{"formula": "cubic GaAs", "case": "Au replacing Ga, neutral defect with 2 unpaired electrons", "xc": "r²SCAN", "remark": "rough, as its electronic state depends on the k-points; sensitive to a small gap between the defect's levels", "k_stretch(Au–As) for the nearest As [eV/Å²]": 6.1, "bond-stretching force constant between gold and each of its 2nd to 4th closest arsenic atoms [eV/Å²]": 4.3}